First-principles data

With r2SCAN+D3(BJ), we obtain for a 2D sheet of Re2SSeTe2 [#2] (3L) a cleaving energy of 0.45 J/m^2.
With HSE06+D3, we obtain for a sheet of Bi2Sb2Se3Te3 [P2/m] (1 layer) a cleaving energy of 0.25 J/m^2.